Computed values

orthorhombic MgZnSiO$_{4}$ (I2$_{1}$2$_{1}$2$_{1}$) / the study of doping limits (r2SCAN, against HSE06's band edges) / p-type doping limit relative to the valence band maximum 1.13 eV / n-type doping limit below the conduction band minimum 0.17 eV
orthorhombic La$_{2}$Se$_{2}$S (Pnma) / the study of doping limits (r2SCAN+rVV10, against HSE06's band edges) / p-type doping limit relative to the valence band maximum -0.12 eV / n-type doping limit below the conduction band minimum -1.48 eV